Computed values

Ti2Rh3Cu, slab cut parallel to the (10-10) plane, t_film ≈ 7 Å, surface ∥ parent {211}_cubic by HSE → electron work function 4.06 eV